compound & space group & theory & remark & E_rel (reference: P-6m2 ordering, 12% unlike pairs) [meV per atom] \\
\hline
MoWN2 & P3m1 & GGA-PBE & doubtful: it includes the strain energy of another functional's geometry & -1.522 \\